Computed values

Q: What does r2SCAN meta-GGA give for a Zn atom (bonded to 4 O; 2.61 Å from the defect) at an O vacancy with one H 2.9 Å away (charge -1; as H on metal; the missing O was bonded to 1 Ga and 2 Zn; the metals nearest to the vacant site are Ga at 1.5 Å, Zn at 1.7 Å, Zn at 1.8 Å, Zn at 2.7 Å and Ga at 3.3 Å) in amorphous In-Ga-Zn oxide (In:Ga:Zn = 1:3:6) (remark: such values missed their lab check; a learned potential made the glass; metals trap two of the electrons, and in HSE06 such forms are almost never as stable as charge +1)?
A: The quadrupole coupling C_Q of ⁶⁷Zn is 28.2 MHz and the field-gradient asymmetry η is 0.24.